compound  space group  system  functional  remark  substitution energy E_sub [eV]
Zn2SiO4-V  Imma  B substituting for Si, 1 in 4  DFT-HSE06  doubtful: it includes the strain energy of another functional's geometry  4.76
NbPt5Pd2  #139  Ta at the Nb position, 1 in 5  PET-OMAD-S (machine-learned potential)  -  -0.31
Pt2CuAl  #123  Sn at the Al position, 1 in 8  PET-OMAD-S (machine-learned potential)  -  1.60
CuSO4  -  N at the O position (1-fold site) in a sheet, 1 in 16  DFT-PBEsol  not the ground state  3.52
A15 Nb3Sn  #223  Pt at the Nb position, 1 in 24  PET-MAD-S 1.6 (machine-learned potential)  -  -0.33
MnCo2Ge  #225  Zn at the Mn position, 1 in 8  DFT-r2SCAN  -  1.34
NbMo5Ir2  P-4m2  Fe substituting for Mo (site 1 of 2), 1 in 20  r2SCAN+rVV10  doubtful: it includes the strain energy of another functional's geometry  0.35
hexagonal InGaO3  -  Ir at the Ga position, 1 in 6  MS1  doubtful: it includes the strain energy of another functional's geometry  6.23
FeNiB  #62  C at the B position, 1 in 8  DFT-r2SCAN  -  1.68
Ba2LaNbO6  #12  Zn at the Nb position, 1 in 4  DFT-PBEsol  -  10.21
Rb2KTlBr4  #10  Te at the Br position (next to 2 K, 3 Rb and 1 Tl), 1 in 16  DFT-PBEsol  -  3.05
Cu2In2Sb  #12  Pt at the Cu position, 1 in 12  DFT-HSE06  -  -1.23